r2SCAN on r2SCAN+rVV10 geometries gives a C atom (in C3H8AlO2; bonded to H, O and 2 C) of the adsorbed product of the step O-AlMe(OiPr)* + H2O → O-Al(OH)(OiPr)* + CH4 (earlier: AlMe2(OiPr) monomer binds at O-H and loses Me as CH4) on amorphous Ta2O5 with 4.7 OH per nm² (coverage 0.79 per nm²) (remark: one small patch, and a learned potential made the glass; the surface is metastable, as it has a lower form; the product may have lower forms) a Q_Bader of C (ground state) of 0.57 e, a QTAIM charge of C in the presence of the core hole, including the hole's charge of -0.56 e and an increase in the adsorbate's Bader electron population with the core hole (an overestimate of the charge transfer) of 0.08.

HSE06 hybrid DFT gives Sc on As's site in As2Se3 in C2/m (on the 4i site with 6 Se neighbours at a mean 2.68 Å) (remark: this charge state isn't settled) a nearest-neighbour Sc–Se distance, charge state 0 of 2.65 angstrom, an off-centre displacement of the Sc atom at charge 0 of 0.14 angstrom, a nearest-neighbour Sc–Se distance, charge state -2 of 2.63 angstrom and an off-centre displacement of the Sc atom at charge -2 of 0.17 angstrom.

one-shot HSE06 on r2SCAN+rVV10 orbitals and geometries predicts that a free-standing (0001) film of 7 cation layers cut from α (corundum, R-3c) Al2O3 (indexed on a 4.8 × 4.8 × 13.0 Å cell, 2×2 cell, bare, doped with 2 Mg for Al and 1 O vacancy per 78 Å² cell, dopants in the outermost cation layer) (remark: not checked against measurements; the k-mesh can miss a band edge) has an IE (dopant-side face) of 5.51 eV, a far-side ionization potential (IP) of 6.70 eV, an E_vac − E_CBM at the surface near the dopants of 1.27 eV, an electron affinity (E_vac − EC), far face of 2.46 eV and a theoretical electronic band gap (counting any surface states) of 4.24 eV.

PBE0-D3(BJ) on r2SCAN+rVV10 geometries predicts that one HCl molecule in normal-density SiO2 continuous random network generated by bond switching (lowest-energy site in one cell, centered 3.18 Å from the nearest atom of the pristine glass, shortest contact H–O 1.93 Å) (remark: not checked against measurements; the glass is a bond-switching model) has an E(host + dissolved gas) − E(host) − E(free gas) of -0.43 eV.

RPBE predicts that an As dangling bond with two Ga and one Al back bonds near the interface between Al2O3 and As-terminated GaAs(001) (1.0 Å into the GaAs from interface 2, the lower As-terminated (001) face of GaAs against Al2O3, total charge 0, reaction: As-H + H2O → As-OH + H2) (remark: one path at one site in one model; not checked against measurements) has a total-energy change from initial to final state of -0.31 eV.

r2SCAN on r2SCAN+rVV10 geometries gives a C atom (bonded to 2 H, N and C) of intact adsorbed HNEtMe on pristine ruthenium (0001) substrate (areal coverage of 0.99 per square nanometer) a Q_Bader of C (ground state) of 0.32 e, a QTAIM charge of C in the presence of the core hole, including the hole's charge of -0.77 e and an increase in the adsorbate's Bader electron population with the core hole (an overestimate of the charge transfer) of 0.42.

r2SCAN on HSE06 geometries predicts that a Hf–F defect pair (Hf_Ge–F_O) in α-quartz GeO2 (q = 0, S = 1/2, approximately C1 symmetry) (remark: this charge is never the stable one) has a total fluorine spin population of 0.11 electrons, a total germanium spin population of 0.47 electrons, a total hafnium spin population of 0.04 electrons and a total oxygen spin population of 0.38 electrons.

DFT (PBEsol) predicts that diffusion of the pair of substitutional Zn and a vacancy on Ni sites along the Σ5 (310)[001] symmetric tilt grain boundary in CsCl-type NiAl (remark: not checked against measurements; a lower path may exist) has a barrier height for diffusive migration along [001] of 1.46 eV, a barrier height for diffusive migration along [1-30] of 3.65 eV, a lowest-direction migration energy relative to bulk of -1.21 eV and a migration barrier in the easiest direction minus the bulk's, plus the segregation energy of -2.38 eV.

optB88-vdW//rev-vdW-DF2 predicts that the surface reaction SiIOH_ads → OH_ads + SiI_ads on tetragonal MoSi2(112), Si termination (remark: the same calculation in rev-vdW-DF2 missed its lab check) has an activation energy from the adsorbed reactant of 0.40 eV.

HSE06 hybrid DFT gives W on Ga's site with added H near the interface of amorphous Al2O3 on β-Ga2O3(-201) (2.3 Å into β-Ga2O3 from interface 1) (remark: one site in one model; one charge is only metastable; the passivant doesn't stay bonded at the defect; its depth differs with its charge; not checked against measurements) a (+2/+1) defect level above EV of β-Ga2O3 of 4.32 eV and a (+2/0) defect level above EV of β-Ga2O3 of 4.23 eV.

HSE06 ΔSCF on r2SCAN+rVV10 geometries gives a C atom (in a molecule with no bond to the surface; bonded to H and 2 C; one of 4 alike) of intact adsorbed benzotriazole on Si(100)-(2×1) slab with one OH at the same end of every dimer in a row and one H at the opposite end (areal coverage of 0.85 per square nanometer) (remark: its lab check passed, but had no case like this; the surface is metastable, as it has a lower form) a binding energy Eb of the carbon 1s level with respect to the vacuum level of the surface without adsorbates (calibrated to one measured line) of 290.05 eV.

ωB97M-V//PBE0-D3(BJ) gives the gas-phase reaction SbCl3(NCMe) → SbCl3 + MeCN (NCMe: acetonitrile) (remark: not checked against measurements; a ligand is only loosely held) a ΔrG (298 K, 1 bar) of -7 kJ mol⁻¹.

TASK predicts that a Ga vacancy decorated with H near the Al2O3 on As-terminated In0.5Ga0.5As(001) interface (5.4 Å into the In0.5Ga0.5As from its upper (001) interface with Al2O3, arsenic-terminated (interface 1)) (remark: one site in one model; includes a wider rearrangement of the stack; the same calculation in HSE06 missed its lab check) has a (0/-2) charge transition level above the VBM of In0.5Ga0.5As of 0.09 eV.

r2SCAN-D4/SMD//B3LYP-D4 gives Si–Si bond scission by OH⁻ in water for the silicon model cluster SiH(SiH3)2–SiH3 (no further explicit waters, etchant at 1 mol/L, associative path) (remark: this method missed its lab check; with so few waters the barrier may be far off) a free energy of activation ΔG_act (25 °C, max. rise from reactants or any prior minimum) of 28.2 kJ mol⁻¹ and a log₁₀(k_TST/s⁻¹) per bond (25 °C, [etchant] = 1 M) of 7.9.

DD-RSH-CAM gives interstitial Au (Au_i) in alpha-Ga2O3 (remark: a lower state may be missing; the guest may have taken a host atom's site; this method missed its lab check on levels) an emission FWHM at 300 K for electron capture in charge state +3 of 0.79 eV.

DFT (PBEsol) predicts that the band of the O-H stretch of hydrogen-bonded OH bonded to Ga and In (one mode per cell) at the reacting site before the step O-H* + O-SiH2(NHtBu)* → (O)2SiH2* + tBuNH2 (earlier: SiH2(NHtBu)2 binds at O-H and loses NHtBu as tBuNH2) on OH-terminated amorphous InGaZnO4 (6.9 OH nm⁻²) (cell area 1.2 nm²) (remark: not checked against measurements; one small patch, and a learned potential made the glass) has an IR intensity per cell with the field normal to the surface of 380 km/mol.